Computed values

## BH on the (211) surface of iridium precovered with 14.6 fluorine atoms per nm², supercell area of 1.09 nm²
rev-vdW-DF2 results
remark: the layer rearranges into a higher form than its reference, and a lower one may exist; the layer has a lower arrangement that the search missed
shortest B-Ir distance (adsorbate B, surface Ir): 2.10 Å
length of the B–H bond in the adsorbed state: 1.19 Å